Computed values

crystal & space group & method & result \\
\hline
K2In2RuO6 & C2/m & r²SCAN & formation enthalpy -1.63 eV/atom \\
Ba4Si3Br2 & P2_1/c & r2SCAN+rVV10 & effective mass of holes at 3° to the c-axis 0.71 mₑ; hole mass 3° off the bc-plane normal 1.9 mₑ; b-axis hole effective mass 3.2 mₑ \\
Rh(SH)S & R3m & r2SCAN+rVV10 & electric field gradient Vzz at Rh 4.52 ×10²¹ V/m²; EFG asymmetry parameter η at the Rh site 0.00; electric field gradient Vzz at H 1.26 ×10²¹ V/m²; EFG asymmetry parameter η at the H site 0.00; H quadrupolar coupling constant CQ (absolute value) 0.087 MHz; highest pure quadrupole resonance frequency of hydrogen 0.065 MHz \\
Zn2MgCa5 & I4/mcm & r²SCAN & partial DOS of Ca 3d states at EF per eV and Ca atom 0.77; partial DOS of Zn 3d states at EF per eV and Zn atom 0.006 \\
Hf2CoIrAs2 & Pm & r²SCAN & As 4s PDOS per atom integrated over occupied states 1.5; occupied As 4s band center relative to the valence band maximum -11.91 eV; As 4p PDOS per atom integrated over occupied states 3.7; occupied As 4p band center relative to the valence band maximum -4.12 eV \\
InAu10Ca & Pmmm & r²SCAN & small-sphere absorption in water over the 400–700 nm range 24 μm²/μm³; small-sphere absorption in water over the 700–1350 nm range 4.8 μm²/μm³ \\
Ga3Lu & Pm-3m & r²SCAN & bulk modulus B 77 GPa \\
Pb2AgRb3F9 & P-3m1 & r²SCAN & Pb 6p PDOS per atom integrated over occupied states 0.7; EF-referenced center of mass of the occupied Pb 6p partial DOS -4.84 eV; F 2p PDOS per atom integrated over occupied states 5.7; EF-referenced center of mass of the occupied F 2p partial DOS -3.95 eV \\
Mg5Pr4Ge6 & Cmc2_1 & r²SCAN & bulk modulus B 63 GPa \\
CrLaSi & Pnma & r2SCAN + spin-orbit coupling & orbital moment μL of Cr for b-axis magnetisation -0.030 μ_B; Cr orbital moment for magnetization along the a axis -0.027 μ_B \\
Zr2TeSe & P4mm & r²SCAN & volume per atom 23.1 Å^3/atom \\
LiNa5O2Se & P4/mmm & r²SCAN & dNN(Li–O) 1.77 Å; dNN(Na–O) 2.30 Å; dNN(Na–Se) 3.00 Å \\